First-principles data

single Al adatom on a freestanding 1T-SnS2 monolayer | hybrid DFT (HSE06) (remark: the same atoms are lower as another defect; a carrier spreads over the cell; such sites, shapes and spins missed their lab check) | spin magnetic moment per supercell, charge state 0 1 μB | minimum Al–S distance for defect charge 0 2.25 Å | Bader partial charge on the Al atom, cell charge 0 2.24 e
NMe3 adsorbed on bare monoclinic ZrO2(-111), coverage 0.75 per nm², intact | r2SCAN+rVV10 | total Bader charge summed over the adsorbate atoms, net of nuclear charge 0.05 e | vacuum energy level shift on adsorption -0.68 eV